Calculated properties

Ba2AlF7 (space group P42/m) by r2SCAN -> total (electronic + ionic) dielectric constant 7.6